1. VWN₂ (R3̄m, rhombohedral): WC (remark: doubtful) density of electronic states g(E) within roughly 0.2 eV on either side of the Fermi level 0.786 states/eV per atom, average band velocity magnitude at EF 3.664 10⁵ m/s
2. Hf₂CSi (R3̄m, rhombohedral), biaxially strained by -2% in the (0001) plane: SevenNet-0 (machine-learned potential) strain energy 8.940 meV/atom, average of the two in-plane principal stresses (tension taken as positive) -4.588 GPa
3. CdSnO₂ (P4mm, tetragonal), under 2 GPa pressure: r2SCAN+D3(BJ) calculated VBM–CBM gap 0.5 eV
4. ordered In₀.₅Ga₀.₂₅Al₀.₂₅Sb (R3m, rhombohedral): DFT (PBEsol) (remark: without LO-TO splitting) highest-frequency Γ mode without LO–TO splitting 309 1/cm
5. ordered Zr₀.₅Ti₀.₅S₁.₅Se₀.₅ (P3m1, trigonal), ε_[112̄0] = +1%, uniaxial: r2SCAN+D3(BJ) cell volume per atom 22 Å³ per atom
6. Ga2NAs (R3m): DFT-LDA density of electronic states g(E) within roughly 0.2 eV on either side of the Fermi level 0.147 states/eV per atom
7. Ca₂NCl (R3̄m, rhombohedral), ε_[0001] = -1%, uniaxial: HSE06@PBE calculated minimum direct band gap 3.661 eV
8. Ru2FeSn (Fm-3m): MACE-MPA-0 (machine-learned potential) speed of sound (longitudinal, polycrystalline) 5.413 km/s, shear sound speed (polycrystalline) 2.786 km/s, θD from elastic constants 374.9 K